Simulation summary

| formula | case | functional | remark | N-H bond length (charge state -1) [Å] | harmonic N-H stretch wavenumber (charge state -1) [cm-1] | anharmonic N-H stretch wavenumber (charge state -1) [cm-1] | harmonic N-D stretch wavenumber (charge state -1) [cm-1] | anharmonic N-D stretch wavenumber (charge state -1) [cm-1] |
|---|---|---|---|---|---|---|---|---|
| Si vacancy with added H near the interface of nitrided SiO2 on 4H-SiC(11-20) | site 2.2 Å into 4H-SiC from slab interface 1 | DFT-r2SCAN | one site in one model; this method missed its lab check | 1.019 | 3401 | 3214 | 2485 | 2386 |